Simulation summary

1. CaV2(PO4)2F2 (C2), temperature: 300, mass of: Ca, mass: 24.3: Boltzmann equation in r²SCAN+U, with Ca's mass set to 24.3 mean relative phonon linewidth at room temperature (BTE, r2SCAN+U, one element's mass changed) 8.35 %
2. Mg$_2$VO$_3$ (P-3m1), temperature: 300, grain: 50, mass of: V, mass: 24.3: Boltzmann equation in r²SCAN+U, with V's mass set to 24.3 mean relative phonon linewidth at room temperature (BTE, r2SCAN+U, one element's mass changed) 0.50 %, coherence fraction κ$_C$/κ$_L$ at room temperature (r2SCAN+U, BTE, one element's mass changed) 0.79 %, four-phonon scattering fraction for heat-carrying phonons at room temperature (BTE, r2SCAN+U, one element's mass changed) 9.6 %, phonon MFP at 50% κ$_L$ accumulation at room temperature from the r2SCAN+U BTE with the atomic mass of one element modified 31.0 nm
3. MgNi$_4$O$_8$ (R-3m), temperature: 300, mass of: Mg, mass: 139.0: Boltzmann equation in r²SCAN+U, with Mg's mass set to 139 mean relative phonon linewidth at room temperature (BTE, r2SCAN+U, one element's mass changed) 0.75 %, coherence fraction κ$_C$/κ$_L$ at room temperature (r2SCAN+U, BTE, one element's mass changed) 1.92 %, four-phonon scattering fraction for heat-carrying phonons at room temperature (BTE, r2SCAN+U, one element's mass changed) 4.4 %, phonon MFP at 50% κ$_L$ accumulation at room temperature from the r2SCAN+U BTE with the atomic mass of one element modified 32.8 nm
4. Ca$_2$TaMoO$_6$ (P2$_1$/c), temperature: 300, grain: 50, mass of: Ca, mass: 89.0: Boltzmann equation in r²SCAN+U, with Ca's mass set to 89 mean relative phonon linewidth at room temperature (BTE, r2SCAN+U, one element's mass changed) 2.16 %, coherence fraction κ$_C$/κ$_L$ at room temperature (r2SCAN+U, BTE, one element's mass changed) 7.25 %, four-phonon scattering fraction for heat-carrying phonons at room temperature (BTE, r2SCAN+U, one element's mass changed) 7.4 %, phonon MFP at 50% κ$_L$ accumulation at room temperature from the r2SCAN+U BTE with the atomic mass of one element modified 68.5 nm
5. VO (Pmmn), temperature: 300, mass of: V, mass: 24.3: Boltzmann equation in r²SCAN+U, with V's mass set to 24.3 mean relative phonon linewidth at room temperature (BTE, r2SCAN+U, one element's mass changed) 0.33 %, coherence fraction κ$_C$/κ$_L$ at room temperature (r2SCAN+U, BTE, one element's mass changed) 0.15 %, four-phonon scattering fraction for heat-carrying phonons at room temperature (BTE, r2SCAN+U, one element's mass changed) 10.6 %, phonon MFP at 50% κ$_L$ accumulation at room temperature from the r2SCAN+U BTE with the atomic mass of one element modified 52.0 nm
6. popovite (Cu$_5$O$_2$(AsO$_4$)$_2$), temperature: 300, mass of: As, mass: 28.1: Boltzmann equation in r²SCAN+U, with As's mass set to 28.1 mean relative phonon linewidth at room temperature (BTE, r2SCAN+U, one element's mass changed) 3.96 %, coherence fraction κ$_C$/κ$_L$ at room temperature (r2SCAN+U, BTE, one element's mass changed) 16.33 %, four-phonon scattering fraction for heat-carrying phonons at room temperature (BTE, r2SCAN+U, one element's mass changed) 23.4 %, phonon MFP at 50% κ$_L$ accumulation at room temperature from the r2SCAN+U BTE with the atomic mass of one element modified 27.4 nm
7. NiSeO$_4$ (Cmcm), temperature: 300, mass of: Se, mass: 32.1: Boltzmann equation in r²SCAN+U, with Se's mass set to 32.1 mean relative phonon linewidth at room temperature (BTE, r2SCAN+U, one element's mass changed) 1.50 %, coherence fraction κ$_C$/κ$_L$ at room temperature (r2SCAN+U, BTE, one element's mass changed) 2.00 %, four-phonon scattering fraction for heat-carrying phonons at room temperature (BTE, r2SCAN+U, one element's mass changed) 5.0 %, phonon MFP at 50% κ$_L$ accumulation at room temperature from the r2SCAN+U BTE with the atomic mass of one element modified 35.3 nm
8. MgFeGe$_2$O$_6$ (C2/c), temperature: 300, mass of: Mg, mass: 65.4: Boltzmann equation in r²SCAN+U, with Mg's mass set to 65.4 mean relative phonon linewidth at room temperature (BTE, r2SCAN+U, one element's mass changed) 1.44 %, coherence fraction κ$_C$/κ$_L$ at room temperature (r2SCAN+U, BTE, one element's mass changed) 4.65 %, four-phonon scattering fraction for heat-carrying phonons at room temperature (BTE, r2SCAN+U, one element's mass changed) 3.9 %, phonon MFP at 50% κ$_L$ accumulation at room temperature from the r2SCAN+U BTE with the atomic mass of one element modified 67.1 nm
9. MgMo$_2$O$_4$ (Fd-3m), temperature: 300, mass of: Mg, mass: 40.1: Boltzmann equation in r²SCAN+U, with Mg's mass set to 40.1 mean relative phonon linewidth at room temperature (BTE, r2SCAN+U, one element's mass changed) 0.80 %, coherence fraction κ$_C$/κ$_L$ at room temperature (r2SCAN+U, BTE, one element's mass changed) 1.00 %, four-phonon scattering fraction for heat-carrying phonons at room temperature (BTE, r2SCAN+U, one element's mass changed) 18.0 %, phonon MFP at 50% κ$_L$ accumulation at room temperature from the r2SCAN+U BTE with the atomic mass of one element modified 182.7 nm
10. Ca2VO3 (P-3m1), temperature: 300, grain: 20, mass of: Ca, mass: 24.3: Boltzmann equation in r²SCAN+U, with Ca's mass set to 24.3 mean relative phonon linewidth at room temperature (BTE, r2SCAN+U, one element's mass changed) 0.66 %, coherence fraction κ$_C$/κ$_L$ at room temperature (r2SCAN+U, BTE, one element's mass changed) 0.79 %, four-phonon scattering fraction for heat-carrying phonons at room temperature (BTE, r2SCAN+U, one element's mass changed) 9.4 %, phonon MFP at 50% κ$_L$ accumulation at room temperature from the r2SCAN+U BTE with the atomic mass of one element modified 30.2 nm